crystal; case; method; remark; smallest bond length d(Zr–O) [Å]; maximum bond distance r_max(Zr–O) [Å]; smallest bond length d(Zr–F) [Å]; maximum bond distance r_max(Zr–F) [Å]
F-terminated m-ZrO₂(1̄11) (18.0 F nm⁻²); "surface Zr atom (bonded to 3 O and 4 F; 2.3 Å below the surface's top heavy atom; one of 3 alike)"; r²SCAN+rVV10; the surface is metastable, as it has a lower form; 1.97; 2.24; 2.01; 2.36